First-principles data

We ran PBE+D3 on FMgPZn (space group P6̄m2) and found that its formation energy is -1.36 eV/atom. We ran r2SCAN+rVV10 on AlAs₇In₆ (space group I4̄m2) (remark: doubtful: it includes the strain energy of another functional's geometry) and found that its formation energy is -0.39 eV/atom. We ran MACE-MPA-0 (machine-learned potential) on ZrHf3O8 (space group C2/m) and found that its formation energy is -3.67 eV/atom. We ran SCAN on FGaH₂ (space group P4/mmm) and found that its formation energy is -0.75 eV/atom. When GePb₃ (space group C2/m) is calculated with DFT-r2SCAN (remark: doubtful: it includes the strain energy of another functional's geometry), the formation energy is 0.17 eV/atom. We ran PET-MAD-S 1.6 (machine-learned potential) on AlMo₆Sn (space group Pm3̄) and found that its formation energy is -0.10 eV/atom. We ran DFT-PBE on Sn2HgN2 (space group P4mm) and found that its formation energy is 0.69 eV/atom. When C₄NbTaV₂ (space group C2/m) is calculated with DFT-PBEsol, the formation energy is -0.55 eV/atom. When Bi₇Pt₄Sb (space group R3) is calculated with SevenNet-l3i5 (machine-learned potential), the formation energy is -0.27 eV/atom. When ordered RuSn₀.₅Si₀.₅ (space group P6̄m2) is calculated with revTPSS (remark: doubtful: it includes the strain energy of another functional's geometry), the formation energy is 0.01 eV/atom. When cadmium sulphide (space group P3₁21) is calculated with DFT-PBEsol, the formation energy is -0.56 eV/atom. In experiments on CdS (P63mc), the formation enthalpy is -161.9 kJ/mol (single crystal, 298 K). When InAuSb2 (space group P-4m2) is calculated with MACE-MPA-0 (machine-learned potential), the formation energy is 0.01 eV/atom.